First-principles data

Within GGA-PBEsol, intermetallic Fe3Pd2Pt (Cmmm, orthorhombic) is found to have a μ₀H_K (self-consistent, PBEsol) of 5.60 T, a magnetic hardness parameter κ (self-consistent PBEsol) of 1.41, a self-consistent PBEsol upper limit of the energy product (BH)_max of 393 kJ/m³ and a magnetisation μ_0M calculated with the PBEsol functional of 1.41 T.